Computed values

- Ti2Mo2C3 (C2/m), fixed Ti2Cr2C3 cell: PBEsol theoretical band-gap energy 0.0 eV